With DFT-r2SCAN, we obtain for LiThPt in P-62m a calculated Eg of 0.00 eV.
With an optimally tuned hybrid with spin-orbit coupling, we obtain for Rb2Sn2O3 in R-3m, No. 166 a calculated Eg of 2.50 eV.
With DFT-HSE06, we obtain for ordered Hg2AsBr0.5Cl0.5 in Pmma, No. 51 a calculated Eg of 1.14 eV.
With DFT-HSE06, we obtain for CaRe2O8 in P4/nnc a calculated Eg of 5.74 eV.
With DFT-r2SCAN, we obtain for Sm2ONBr in P3m1, No. 156 (remark: 4f levels left out) a calculated Eg of 2.79 eV.
With r2SCAN+rVV10, we obtain for VO(OH)2 in Amm2 a calculated Eg of 1.36 eV.
Calculations on CsClF2 in R-3m, No. 166 with DFT-HSE06 yield a calculated Eg of 5.60 eV.
With DFT-HSE06, we obtain for Na2TlAgBr4 in P4/mmm a calculated Eg of 0.47 eV.